r2SCAN+rVV10 gives the reaction Hf-N + H2 → Hf-H + H-N of one molecule with one Hf-N bond in Hf₂Si₂O₅N₂ (amorphous) (at one 2.01 Å bond picked for a low transition state, with the attacked Hf bonded to 3 O and 2 N, and the leaving N to 4 Hf at angles of 96°, 103° and 151° to the bond, in the product) (remark: a learned potential made the glass; other bonds change too; the attacked bond doesn't fully break) a distance from the attacked Hf to the leaving N of 2.16 Å, a distance from the attacked Hf to the molecule's attacking H of 1.99 Å, a distance from the molecule's attacking H to the transferred H of 1.90 Å and a distance from the leaving N to the transferred H of 1.04 Å.